Formula; Space group; Case; Functional; Result
alpha-CuV2O6; P-1; (01-1) surface; r2SCAN+rVV10; ionisation energy 8.1 eV
TiTa2Se7; C2/m, no. 12; -; r2SCAN+D4; bulk elastic modulus 44 GPa
CdCo15(CO3)16; R-3, no. 148; -; r2SCAN+U; ΔHf -1.5 eV per atom
Ag2SiTeS2; Imm2, no. 44; -; r2SCAN+rVV10; ΔHf -0.3 eV per atom
cubic SrTaO3; -; -; r2SCAN+rVV10; cell volume per atom 13 Å³ per atom
PtSn2; Pnnm; -; r2SCAN meta-GGA; "rigidity modulus 26 GPa; Young's modulus 71 GPa"
PaFeAl; C2/m, no. 12; -; the RPA on formation and cohesion (on r2SCAN's orbitals); random-phase-approximation (RPA) formation energy -0.30 eV per atom
NiCu5; Cmmm, no. 65; -; r2SCAN meta-GGA; bulk elastic modulus 174 GPa
Cu3Mn(IO3)6; P-1, no. 2; -; r2SCAN meta-GGA; bulk elastic modulus 34 GPa
YAl3N4; Cm; -; HSE06 hybrid DFT; "theoretical smallest valence-to-conduction band separation at the same k-point 4.28 eV; theoretical SOC-corrected band gap 3.70 eV"
(221) Sc3AlB surface; Pm-3m, no. 221; -; r2SCAN meta-GGA; surface energy 1.6 J m⁻²
CuPt7N16; R-3; -; r2SCAN meta-GGA; cell volume per atom 9 Å³ per atom